With r²SCAN+rVV10, we obtain for CrZnTe₂ [I4̄2d] an E_form of -0.30 eV per atom.
Calculations on NbRuSr₂O₆ [I4₁22] with SCAN yield an E_form of -2.70 eV per atom.
Calculations on HfNiTe₄ [P3̄m1] with r²SCAN+rVV10 yield an E_form of -0.58 eV per atom.
With r²SCAN, we obtain for ScNaK₂O₃ [Cmme] an E_form of -2.27 eV per atom.
Calculations on SnPtV₂Sb₂ [Cmcm] with r²SCAN yield an E_form of -0.22 eV per atom.
Calculations on Sr3WCr2MnCu2 [P-3m1] (no spin) with r²SCAN yield an E_form of 0.18 eV per atom.
With r²SCAN, we obtain for Mo₃Si₄N₉ [P6̄m2] an E_form of -1.01 eV per atom.
Calculations on La2VO5 [P21/c] with r²SCAN+U yield an E_form of -3.38 eV per atom.